Simulation summary

dissociation of adsorbed H₂O to adsorbed OH and H on Ru(101̄5) with 1.8 preadsorbed acetylacetonate ligands per nm², 1.69 nm² cell, acac: acetylacetonate by harmonic transition-state theory on optB88-vdW//rev-vdW-DF2 (remark: the same calculation in rev-vdW-DF2 missed its lab check on clean surfaces' barriers) -> log10 of the reverse reaction rate per site in s⁻¹ at unit coverages and 300 °C -0.1